[a mean-field microkinetic model on rev-vdW-DF2 (worse than guessing on published processes)] thermal ALD of Mo on Mo(110) from MoHCp(CO)3, then NH3, doses: 10 Pa for 2 s then 100 Pa for 10 s, with 5 s purges (remark: this model missed its lab check; the model has no sink for the precursor's carbon, so any that stays limits growth; no growth of Mo, with solid C favoured; that may be false, as this functional puts deposition too far uphill; not yet steady): net Mo growth per cycle (200 °C) = 0.00 atoms/nm², net Mo growth per cycle (400 °C) = 0.034 atoms/nm²